First-principles data

We ran r2SCAN+rVV10 on the MnFe₂PdNi₂ (110) surface (P4/mmm) (t_film = 3.7 Å) and found that its calculated electronic band gap is 0.0 eV. When Mn₅ZnGa₂ (I4/mmm) is calculated with HSE06, the calculated electronic band gap is 0.0 eV.